DFT results

cubic Ti7TaN8 (space group Fm-3m)
functional: the RPA on the rivals' mixture (on r²SCAN's orbitals)
RPA energy relative to competing phases: 16 meV per atom

Zr3SnO8 (space group P-43m)
functional: the RPA on the rivals' mixture (on r²SCAN's orbitals)
RPA energy relative to competing phases: 36 meV per atom